{"compound": "BaSnNb2O6", "space_group": "P4/mmm", "system": "on the lattice of PbSnNb2O6", "method": "GGA-PBEsol", "mean density of states in a window of roughly ±0.2 eV centred on E_F [states/eV per atom]": 0.298}
{"compound": "wurtzite AlN", "space_group": "P63mc", "system": "-1.5% biaxial strain in the (0001) plane", "method": "GW (G0W0 from PBE)", "computed band gap E_g [eV]": 5.84, "measured": "unstrained AlN (adamantine, P63mc): band gap = 6.2 eV (300 K)"}